Simulation summary

Calculations on an O vacancy near the SiO₂/4H-SiC(11-20) interface (0.0 Å into the amorphous SiO2 from interface 1, total charge 0, reaction: Si-Si + H2 → Si-H + H-Si) with r2SCAN+rVV10 (remark: one path at one site in one model; may include a change elsewhere in the stack; not checked against measurements) yield an activation energy of the reverse reaction of 1.78 eV.
Calculations on a missing oxygen atom near the interface of o-HfO₂(100) on a-SiO₂ (0.7 Å into the orthorhombic HfO2 from interface 1, total charge 0, reaction: among the atoms of the O vacancy + H2, a step that breaks O-Si and forms Hf-O and Hf-H) with RPBE (remark: one path at one site in one model; a more direct path may be much lower; a doubtful saddle; no saddle lies above both ends; not checked against measurements) yield an activation energy of the reverse reaction of 1.05 eV.
Calculations on the etch step (*O)3Si(NH2) + HCl(g) → (*O)3SiCl + NH3(g) (HCl replacing NH2) on α-cristobalite SiO2(101) with 4.9 single silanols per nm² (1.63 nm² cell) with HSE06-D3(BJ)//r2SCAN+rVV10 with a CCSD(T) cluster correction (remark: r2SCAN+rVV10 missed its lab check on barriers; a higher saddle may lie on the way; the saddle covers only a later part of the step; the saddle covers only part of the step) yield a reverse activation energy relative to the adsorbed products of 0.39 eV.
Calculations on a Ga dangling bond (backed by three N) near the interface of Al2O3 on Al0.25Ga0.75N(0001) (0.9 Å into the Al0.25Ga0.75N from interface 1, the Ga face, (0001), of Al0.25Ga0.75N against Al2O3, total charge 0, reaction: Ga• + H2O → Ga-OH + H) with HISS (remark: one path at one site in one model; the released atom ends up bonded, not free; not checked against measurements) yield an activation energy of the reverse reaction of 0.51 eV.
Calculations on the etch step (*Si)2(*SiI)SiI + I2(g) → (*Si)2SiI2 + *SiI2 (I2 breaking the Si-Si dimer bond) on silicon (100)-(2×1) with a single iodine on each dimer atom (surface unit cell of 1.18 nm²) with rev-vdW-DF2//r2SCAN+rVV10 (remark: r2SCAN+rVV10 missed its lab check on barriers; a ligand bridges two atoms, which the equation doesn't show; a lower path may exist; includes the strain of a crowded layer; other bonds change too) yield an E_a,rev of 0.57 eV.
With r2SCAN+rVV10, we obtain for a Si DB (SiO2≡Si•) near the SiO₂/strained Si₀.₇₅Ge₀.₂₅(110) interface (Si₀.₇₅Ge₀.₂₅ lattice-matched to Si) (1.4 Å into the amorphous SiO2 from interface 1, total charge 0, reaction: Si• + NH3 → Si-NH2 + H) (remark: one path at one site in one model; the released atom ends up bonded, not free; an end point may not be fully relaxed; more than one step, with one saddle converged; the path dips below its end; not checked against measurements) an activation energy of the reverse reaction of 0.68 eV.
Calculations on the etch step *Al + *OH + HCl(g) + H2O(g) → *Al-Cl + H2O(g) + H2O(g) (HCl turning OH into H2O, with H2O as the proton's relay) on hydroxylated Al₂O₃(0001) facet (alpha phase, bridge-site OH at 15.3 per nm²) (surface unit cell of 1.37 nm²) with HSE06-D3(BJ)//r2SCAN+rVV10 (remark: not checked against measurements; a barrierless path may exist; a higher saddle may lie on the way; a lower path may exist; the saddle covers only a later part of the step; the saddle covers only part of the step; the saddle may be that of another motion) yield a reverse activation energy from the adsorbed products of 0.44 eV.
Calculations on the etch step (*N)2(*NH)SiF + CH2F2(g) → (*N)2SiF2 + *NH(CH2F) (CH2F2 breaking the Si-N back bond (to *NH)) on β-phase Si₃N₄(0001) with mixed surface termination, 6.0 NH₂ plus 6.0 NH per nm² (surface unit cell of 1.50 nm²) with r2SCAN+rVV10 (remark: this method missed its lab check on barriers; other bonds change too) yield an E_a,rev of 1.85 eV.
With rev-vdW-DF2//r2SCAN+rVV10, we obtain for the reaction Ge2H6(g) → GeH3* + GeH3* (dissociative adsorption; GeH3 goes to the Si atom and GeH3 to the Ge atom) at the two atoms of one dimer (bare Si and bare Ge) on otherwise hydrogen-terminated Si(001) 2x1 surface (surface cell area 2.36 nm²) (remark: r2SCAN+rVV10 missed its lab check on barriers; a lower path may exist; other bonds change too; the product isn't quite the equation's) a reverse reaction barrier of 1.20 eV.
Calculations on a Ga dangling bond (backed by three N) near the interface of SiO2 on the polar faces of GaN (0.7 Å into the GaN from interface 1, the Ga face, (0001), of GaN against SiO2, total charge 0, reaction: Ga-H + HF → Ga-F + H2) with r2SCAN (remark: one path at one site in one model; the H2 is bound to the site; an end point may not be fully relaxed; more than one step, with one saddle converged; the path dips below its end; not checked against measurements) yield an activation energy of the reverse reaction of 0.95 eV.
Calculations on an unsaturated Ga bond with As_2O back-bonds near the interface of Al₂O₃ on cation-terminated In₀.₅Ga₀.₅As(001) (0.5 Å into the In0.5Ga0.5As from interface 1, the upper cation-terminated (001) face of In0.5Ga0.5As against Al2O3, total charge +1, reaction: Ga-H + H in a bond of the channel → bare Ga + H2) with HISS (remark: one path at one site in one model; the bonds that change differ from those named; the products have a lower arrangement; not checked against measurements) yield an activation energy of the reverse reaction of 1.14 eV.
With HSE06, we obtain for missing O atom near the interface of amorphous HfO₂ with amorphous InGa₃Zn₂O₈ (6.3 Å into the amorphous InGa3Zn2O8 from interface 1, total charge 0, reaction: the O vacancy + H2 → 2 H on its cations) (remark: one path at one site in one model; an end point may not be fully relaxed; not checked against measurements) an activation energy of the reverse reaction of 1.29 eV.
With r2SCAN, we obtain for a Si dangling bond (backed by three O) near the interface of SiO2 on Si(001) (model 2) (2.6 Å into the amorphous SiO2 from interface 1, total charge 0, reaction: Si-H + H2O → Si-OH + H2) (remark: one path at one site in one model; the products have a lower arrangement; not checked against measurements) an activation energy of the reverse reaction of 2.59 eV and an E_FS − E_IS of -0.78 eV.
Calculations on the ligand transfer O* + BF3 → O-BF2* + F*, which hands F to a top Hf atom (originally bonded to 6 O) on bare monoclinic HfO2(-111) (1.31 nm² cell) with r2SCAN+rVV10 (remark: not checked against measurements; a higher saddle may lie on the way; the saddle covers only a later part of the step; the saddle covers only part of the step) yield an E_a,rev of 0.02 eV.
Calculations on the reaction GeH3* + H* → GeH2* + H2(g) (elimination from an adsorbed fragment; the group's H leaves with the other site's H) at the two atoms of one dimer (Ge-GeH3 and Ge-H) on otherwise hydrogen-terminated Ge(001) 2x1 surface (surface cell area 2.56 nm²) with HSE06-D3(BJ)//r2SCAN+rVV10 with a ωB97M-V cluster correction (remark: not checked against measurements; a lower path may exist; may be too high, as the path was followed without spin; the path's product lies well above the lowest) yield a reverse activation energy from the adsorbed products of 0.51 eV.
With r2SCAN, we obtain for Si_2O≡Si dangling bond near the Si(001)/Al₂O₃ interface (0.6 Å into the Si from interface 1, the upper (001) face of Si against Al2O3, total charge 0, reaction: Si• + NH3 → Si-NH2 + H) (remark: one path at one site in one model; the bonds that change differ from those named; the released atom ends up bonded, not free; not checked against measurements) an activation energy of the reverse reaction of 0.26 eV.
With HSE06, we obtain for a dangling bond on an N atom bonded to three Ga, near the Si₃N₄–GaN(1-100) interface (1.0 Å into the GaN from interface 2, total charge 0, reaction: N• + H2 → N-H + H) (remark: one path at one site in one model; a doubtful saddle; no saddle lies above both ends; more than one step, with one saddle converged; not checked against measurements) an activation energy of the reverse reaction of 1.09 eV.
With RPBE, we obtain for an O vacancy near the HfO₂/SiO₂/Si₀.₇₅Ge₀.₂₅(001) interface (Si₀.₇₅Ge₀.₂₅ strained to Si) (0.7 Å into the amorphous SiO2 from interface 1, the upper (001) face of Si0.75Ge0.25 against SiO2, total charge 0, reaction: Si-Si + H2 → Si-H + H-Si) (remark: one path at one site in one model; not checked against measurements) an activation energy of the reverse reaction of 2.23 eV.
With RPBE, we obtain for an O vacancy near the interface of HfO2/SiO2 on Si(001) (1.1 Å into the amorphous HfO2 from interface 2, the first interface of SiO2 with HfO2, total charge 0, reaction: the O vacancy + H2 → 2 H on its cations) (remark: one path at one site in one model; the H2 is bound to the site; a doubtful saddle; no saddle lies above both ends; not checked against measurements) an activation energy of the reverse reaction of 2.31 eV.
With r2SCAN+rVV10, we obtain for missing O atom near the interface of amorphous SiO₂ with amorphous InGaZnO₄ (6.4 Å into the amorphous InGaZnO4 from interface 1, total charge 0, reaction: the O vacancy + H2 → 2 H on its cations) (remark: one path at one site in one model; may include a change elsewhere in the stack; not checked against measurements) an activation energy of the reverse reaction of 1.26 eV.
With r2SCAN+rVV10, we obtain for the reaction H* + H* → H2(g) (recombinative desorption) at two neighbouring atoms of a step's edge (C-H and C-H) on H-covered 4H-SiC(0001) with bilayer steps (2.62 nm² cell) (remark: this method missed its lab check on barriers; a higher saddle may lie on the way; a spin crossing wasn't calculated; its electronic state is in doubt; the saddle covers only part of the step) a reverse activation energy from the adsorbed products of 0.42 eV.
Calculations on the ligand transfer F* + AlCl(CH3)2 → Cl* + AlF(CH3)2, which hands Cl to a top In atom (originally bonded to 6 F) on InF3(01-12) (1.17 nm² cell) with RPBE//r2SCAN+rVV10 (remark: r2SCAN+rVV10 missed its lab check on barriers; a higher saddle may lie on the way; a lower path may exist; other bonds change too; the barrier may be largely the molecule's release from another site; the saddle may be that of another motion) yield a reverse activation energy from the adsorbed products of 1.80 eV and a max_(i<j) (E_j − E_i) along the reaction path, including desorption of 1.47 eV.
With HISS, we obtain for missing O atom near the interface of amorphous Al₂O₃ with amorphous InGaZn₄O₇ (1.3 Å into the amorphous Al2O3 from interface 2, total charge +1, reaction: H in the O vacancy → the vacancy + H on a nearby anion) (remark: one path at one site in one model; the products have a lower arrangement; not checked against measurements) an activation energy of the reverse reaction of 0.35 eV and an E_FS − E_IS of 1.70 eV.
Calculations on the reaction AlHMe2 → AlMe2* + H* (dissociative adsorption) on adsorbate-free Rh(111) (surface cell area 0.99 nm²) with r2SCAN+rVV10 (remark: this method missed its lab check on barriers; a higher saddle may lie on the way; other bonds change too; r2SCAN+rVV10's magnetism here may be an artefact; the saddle covers only a later part of the step) yield a reverse reaction barrier of 0.09 eV.
Calculations on a vacant oxygen site near the boundary between (11-20)-oriented ZnO and its amorphous Al₂O₃ overlayer (0.5 Å into the amorphous Al2O3 from interface 1, total charge +2, reaction: H in the O vacancy + H on a nearby anion → the vacancy + H2) with r2SCAN (remark: one path at one site in one model; the products have a lower arrangement; not checked against measurements) yield an activation energy of the reverse reaction of 0.29 eV and an E_FS − E_IS of 0.45 eV.
Calculations on a dangling bond on an N atom bonded to three Ga, near the Al₂O₃–GaN(0001) interface (1.1 Å into the GaN from interface 2, the N face, (000-1), of GaN against Al2O3, total charge 0, reaction: N• + H2 → N-H + H) with r2SCAN (remark: one path at one site in one model; the released atom ends up bonded, not free; a doubtful saddle; no saddle lies above both ends; not checked against measurements) yield an activation energy of the reverse reaction of 0.76 eV.
With RPBE//r2SCAN+rVV10, we obtain for the etch step *Al + *OH + HCl(g) → *Al-Cl + H2O(g) (HCl turning OH into H2O) on AlN(10-10) with each topmost Al capped by one OH and each topmost N by one H (0.93 nm² supercell) (remark: not checked against measurements; a higher saddle may lie on the way; the saddle covers only a later part of the step; the saddle covers only part of the step; the surface is metastable, as it has a lower form) a reverse activation energy relative to the adsorbed products of 0.74 eV.